formula, space group, system, functional, remark, result
TlCrOsO6, "P312, trigonal", "(11-20) surface plane, slab thickness = 5.1 Å", PBEsol, -, total magnetic moment per atom 0.11 μ_B/atom
In6GaTe4Se3, "Cm, monoclinic", "P substituting for Se (site 3 of 3), substitution level 1/9", PBEsol, -, substitution energy 0.68 eV
CdZn3Te4, "R3m, rhombohedral", "neutral Cd-on-Te antisite defect (site 4 of 4), 32-atom host supercell, chemical potentials taken from the elemental phases", MACE-MPA-0 (machine-learned potential), -, formation energy 2.52 eV
HgTlCl, -, "thin (100)-oriented layer, thickness: approx. 9 Å, indexing: ordered cell, substitution: F for outermost Cl", r2SCAN, -, valence band maximum below the vacuum level 5.02 eV
CdZn2S3, Imm2, -, HSE06, -, calculated energy gap 2.73 eV
Pb2CdSn3S6, P-1, "Al substituting for Cd, 1 in 4", PET-OMAD-S (machine-learned potential), -, substitution energy -0.53 eV
TiNbGe, "I4/mmm, tetragonal", "Sn substituting for Nb, substitution level 1/10", r2SCAN, -, c-axis length 14.32 Å; average bond length at the dopant site (12 nearest neighbors) 2.908 Å; ΔV/V (per-atom volumes) 1.135 %
Ta3Mo, "P2_1/m, monoclinic", "(100) surface plane, slab thickness = 10.6 Å", PBEsol, -, E_vac − E_F 4.04 eV
Ba3Ga2Si4, "C2/m, monoclinic", "(001) surface plane, slab thickness = 8.8 Å", r2SCAN+SOC, -, E_vac − E_F 3.45 eV
Ti3Zn2Ga, "P4/mmm, tetragonal", "(110) surface plane, slab thickness = 5.9 Å", HSE06, "doubtful: the k-mesh, or the interpolation on it, may be too coarse", density of states N(E) averaged over approximately E_F ± 0.2 eV 0.574 states/eV per atom
MgLa3Al, Cmcm, "(001) surface, 8.2 Å film", r2SCAN, -, mean nearest-neighbour (NN) spacing 3.264 Å; z_max − z_min of the slab's atomic positions 5.975 Å; shortest interatomic distance 3.147 Å
Pb3CdSeTe3, "Amm2, orthorhombic", "(010) surface plane, slab thickness = 22.0 Å", r2SCAN, doubtful: the cell's symmetry or starting geometry may have kept it from a lower structure, CBM depth below vacuum 4.29 eV